Computed values

CsKNpO4 (space group I4mm) by r2SCAN => total magnetic moment per atom 0.0 μB/atom
Yb4As3 (space group I-43d) by r2SCAN+rVV10 => total magnetic moment per atom 0.1 μB/atom
Sr2CoRhIn4 (space group Amm2) by r2SCAN => total magnetic moment per atom 0.2 μB/atom
C10H22I2N10NiS2 (space group P-1) by r2SCAN+rVV10 => total magnetic moment per atom 0.0 μB/atom
Ni2Rh3Pt (space group C2/m) by r2SCAN => total magnetic moment per atom 0.7 μB/atom
Mn4OF8 (space group Cc) by r2SCAN+U => total magnetic moment per atom 0.0 μB/atom
YCo2RhB (space group P4/mmm) by r2SCAN => total magnetic moment per atom 0.0 μB/atom
CrFeAl2 (space group Fm-3m) by r2SCAN => total magnetic moment per atom 0.8 μB/atom